{"compound": "BiSbOS2", "space_group": "Cmc21", "method": "HSE06", "median of the energy distribution of optical transitions [eV]": 4.549}
{"compound": "AgLiCdSiSe2S2", "space_group": "P1, No. 1", "method": "GW (G0W0@r²SCAN)", "median of the energy distribution of optical transitions [eV]": 7.013}
{"compound": "ordered MgGa0.5AlIn0.5O4", "space_group": "Cm, No. 8", "method": "PBEsol", "median of the energy distribution of optical transitions [eV]": 10.01, "alloy formation enthalpy from the R3m parent compounds Mg2GaAl3O8 and Mg2GaIn3O8 [meV atom⁻¹]": 40.45}
{"compound": "Mg4S3Te", "space_group": "P-4m2", "method": "HSE06", "median of the energy distribution of optical transitions [eV]": 7.369}
{"compound": "MgZn2Se2S", "space_group": "Cm", "method": "HSE06", "median of the energy distribution of optical transitions [eV]": 7.074}
{"compound": "Zn2SnSe2S2", "space_group": "P2, No. 3", "method": "HSEsol", "median of the energy distribution of optical transitions [eV]": 6.298}
{"compound": "MgZrO3", "space_group": "R3c, No. 161", "method": "HSE06+BSE", "median of the energy distribution of optical transitions [eV]": 8.800}
{"compound": "Ba2MgH6", "space_group": "P-3m1", "method": "r²SCAN", "median of the energy distribution of optical transitions [eV]": 6.499}
{"compound": "Rb2CuAuCl6", "space_group": "I4/mmm, No. 139", "method": "HSE06", "median of the energy distribution of optical transitions [eV]": 2.599}
{"compound": "ordered ZnSn0.5Si0.5N2", "space_group": "Pmn2_1, No. 31", "method": "HSE06", "median of the energy distribution of optical transitions [eV]": 8.970}
{"compound": "Cu2ZnTiS4", "space_group": "Pmn21", "method": "HSE06", "median of the energy distribution of optical transitions [eV]": 5.145}
{"compound": "Lu4Te3S2O2", "space_group": "C2, No. 5", "method": "B1WC", "remark": "doubtful: the k-mesh, or the interpolation on it, may be too coarse", "median of the energy distribution of optical transitions [eV]": 5.163}